First-principles data

According to r2SCAN meta-GGA, Y on Mo's site in MoSi2 (space group I4/mmm) (remark: not checked against measurements; may not be converged with the cell's size) has a solution energy of Y relative to bulk Y and bulk Mo of 3.89 eV.